Task: estimate the r²SCAN+rVV10 result for an N atom (bonded to 2 C and Si; one of 2 alike) of intact adsorbed SiH2(NEt2)2 on bare Ir(111) (coverage 0.63 per nm²) (remark: at best metastable, as a reacted form is lower).
Answer: shortest N-C bond distance 1.43 Å, longest N–C bond 1.46 Å, bond distance R(N–Si) 1.73 Å and vertical distance above the highest heavy atom of the adsorbate-free surface 4.0 Å

Q: What does ωB97M-V//r²SCAN+rVV10 give for OH adsorbed on AlN(10-10), with one OH on each top Al and one H on each top N (coverage 1.08 per nm², reacted: OH2 (with H from the surface, unbound)) (remark: not checked against measurements; the surface is metastable, as it has a lower form; other products may be lower)?
A: The reactive adsorption energy from the gas (negative if exothermic) is -0.85 eV.

Q: What does HSE06 on r²SCAN geometries give for an H atom (neighbours Zn at 1.72 Å (which has 3 O), In at 1.96 Å (4 O); nearest O at 2.44 and 2.46 Å) at an O vacancy with one H 2.2 Å away (charge -1; as H on metal; the missing O was bonded to 2 In and 1 Ga; the metals nearest to the vacant site are In at 1.4 Å, In at 1.9 Å, Ga at 2.9 Å, Zn at 3.0 Å and Ga at 3.1 Å) in amorphous InGaZnO4 of low density (5.53 g/cm³) (remark: such values missed their lab check, which had only other elements; a learned potential made the glass; it may ionize in a larger cell; metals trap two of the electrons, and in HSE06 such forms are almost never as stable as charge +1)?
A: The C_Q(²H) is -0.037 MHz and the asymmetry parameter η of the electric field gradient tensor is 0.70.

Task: estimate the HSE06 ΔSCF on r²SCAN+rVV10 geometries result for a surface Zn atom (bonded to 3 O, and to O of the adsorbate; 1.3 Å below the adsorbate-free surface's top heavy atom) beside the adsorbed product of the step O-ZnEt* + H2O2 → O-Zn(OEt)* + H2O (earlier: ZnEt2 binds at O-H and loses Et as C2H6) on hydroxylated wz-ZnO(0001) (5.6 μ-OH nm⁻²) (coverage 0.92 per nm²) (remark: its lab check passed, but had no case like this; the slab has an unscreened polarization field; the slab's own field lowers the top's lines by roughly 0.2 eV against the substrate's; its calibration, in a metal, may not carry over; the product may have lower forms).
Answer: binding energy Eb of the zinc 2p3/2 level with respect to the vacuum level of the surface without adsorbates (calibrated to one measured line) 1024.32 eV

Task: estimate the rev-vdW-DF2 result for an ordered monolayer of the thiol C12H26S (R-SH → RS* + ½ H2, R = dodecyl) on bare ZrN(100) (4.77 molecules per nm², 1 per cell).
Answer: number of gauche dihedrals in the tail chains 0 per cell, number of adsorbate–surface bonds averaged over the molecules 2 per molecule and average S–Zr bond length (molecule–surface) 2.73 Å

Task: estimate the r²SCAN+rVV10 result for HNMe2 adsorbed on GaAs(110), with one OH on each top Ga and one H on each top As (coverage 0.74 per nm², intact) (remark: the surface is metastable, as it has a lower form; at best metastable, as a reacted form is lower in r2SCAN+rVV10; a bond of the surface opens).
Answer: adsorption-induced deformation energy of the surface 1.29 eV, adsorbate contribution to the deformation energy 0.05 eV, E_int between the deformed adsorbate and surface -2.33 eV and nonlocal dispersion contribution to the adsorption energy -0.23 eV

Q: What does LAK on r²SCAN geometries give for an O atom (bonded to 3 Ga; 2.52 Å from the defect) at an O vacancy (charge +2; the missing O was bonded to 3 Ga; nearest metals Ga at 1.8 Å, Ga at 2.5 Å, Ga at 2.5 Å, Ga at 2.5 Å and Ga at 3.1 Å) in amorphous Ga2O3 (remark: such values missed their lab check; a learned potential made the glass; includes a lasting rearrangement of the glass)?
A: The C_Q(¹⁷O) is 5.61 MHz.

Q: What does r2SCAN give for diffusion of the pair of substitutional Cl and a vacancy on Si sites along the coincidence interface of C54 TiSi2(001) with Si-terminated 3C-SiC(111) (matched at 3:7 surface cells, rotated by 10.7°, SiC strained by 1.6% and 1%, with a the shortest axis and c the longest) (remark: this method missed its lab check; an idealized interface)?
A: The point-defect segregation energy from bulk TiSi2 (negative if exothermic) is -3.00 eV.

Task: estimate the PBEsol result for a perfect crystal of C11b MoSi2 (pulled normal to (103) at 0 K with the lateral lattice held and no shear, in its smallest cell, which allows no slip, tension positive).
Answer: stress along the loading direction at 18% strain 41.1 GPa, stress along the loading direction at 18.75% strain 41.2 GPa, stress along the loading direction at 19.5% strain 41.1 GPa, stress along the loading direction at 21% strain 40.5 GPa, stress along the loading direction at 24% strain 38.5 GPa and stress along the loading direction at 27% strain 35.6 GPa

Task: estimate the r²SCAN+rVV10 on r²SCAN geometries result for cleavage along the (11-20) plane of Mo1 P1 [P-6m2] (WC-type structure, cut between atomic planes 1.62 Å apart, with Mo and P outermost on both sides) (remark: not checked against measurements; r2SCAN probably overstates the clean faces' magnetism).
Answer: rigid decohesion energy (sum over both surfaces, no relaxation) 6.27 J m⁻² and σ_max of the rigid traction–separation curve (estimated at the r²SCAN peak position) 42.2 GPa

Task: estimate the r2SCAN result for P on As's site in Al8SbAs7 [F-43m] (an ordered alloy, on the 24g site with 4 Al neighbours at a mean 2.47 Å).
Answer: phosphorus Bader net charge at a total defect charge of 0 -2.20 e

Q: What does r2SCAN give for an H atom (neighbours Ga at 1.56 Å (which has 3 O), Zn at 2.09 Å (4 O); nearest O at 2.52 and 2.67 Å) at interstitial H (charge -1; as H on metal; nearest metals Ga at 1.6 Å, Zn at 2.1 Å, Ga at 2.9 Å, Zn at 3.0 Å and Zn at 3.3 Å) in non-crystalline Ga-Zn oxide of metal composition Ga:Zn = 1:1 (remark: such values missed their lab check, which had only other elements; a learned potential made the glass; usually not the lowest form at this charge)?
A: The C_Q(²H) is 0.082 MHz and the asymmetry parameter η of the electric field gradient tensor is 0.06.

Task: estimate the PBEsol molecular dynamics result for a primary Al recoil in Al1 Sb1 [F-43m] (bonded to 4 Sb, 144-atom cell at 0 K, kicked about 3° off [100], 53° from pointing at a bonded neighbour, on a line that passes 2.0 Å from the Sb atom 4.7 Å ahead) (remark: not checked against measurements).
Answer: Ed (any lasting lattice damage) 12.5 eV

Task: estimate the optB88-vdW//rev-vdW-DF2 result for CH3CH(CH3)CH3(ads) → CH3CH(CH2)CH3(ads) + H(ads) on Al/Cu-terminated θ-CuAl2(101) (remark: not checked against measurements).
Answer: energy of reaction with all species adsorbed separately 0.24 eV

Q: What does r²SCAN on r²SCAN+rVV10 geometries give for a surface W atom (bonded to O and 10 W, and to Cl of the adsorbate; 1.2 Å below the adsorbate-free surface's top heavy atom; one of 2 alike) beside reacted SiMe3Cl (split into C3H9Si (on O) and Cl (on W)) on (110) surface of tungsten with a 2×1 superstructure of oxygen in threefold hollows at half-monolayer coverage (coverage 0.88 per nm²) (remark: other products may be lower)?
A: The ground-state Bader charge of W is 0.46 e, the Bader charge on core-ionised W, counting the hole's positive charge is -0.09 e and the spread of initial-state W 4f7/2 binding-energy shifts over like sites (maximum minus minimum) is 0.08 eV.

Task: estimate the r²SCAN+rVV10 on rev-vdW-DF2 geometries result for an ordered monolayer of the carboxylic acid C5H10O2 (R-COOH → RCOO* + H*, R = butyl, H* on a surface anion) on clean hexagonal La2O3(0001) (remark: this kind of calculation missed its lab check; at one density or more, includes a rearrangement of the surface).
Answer: surface density that minimises the energy per adsorbed molecule (2.99, 3.74 and 4.99 compared) 3.74 molecules/nm²